- ordered Sc₀.₇₅Al₀.₂₅N (Pmmm): MACE-MPA-0 (machine-learned potential) mean atomic volume 10.8 Å^3/atom
- ordered Ta₀.₅Nb₀.₅SF₂ (P4/mmm), neutral tantalum interstitial, 32-site supercell: LDA DOS within ~0.4 eV of EF 0.482 states/eV per atom
- BiI3-type VBr₃, 2D sheet, 1L: LDA+U magnetization M 0.50 Bohr magnetons per atom
- WVO₄ (Cmmm): PBEsol (remark: not the ground state) mean atomic volume 10.4 Å^3/atom